Computed values

With PBE0@PBE, we obtain for GaAlN₂ [P3m1] ((11-20) plane strained biaxially by -1.6%) a computed band-gap energy of 4.7 eV.
Calculations on InNbO4 [Cmmm] with GGA-PBEsol yield a computed band-gap energy of 2.0 eV.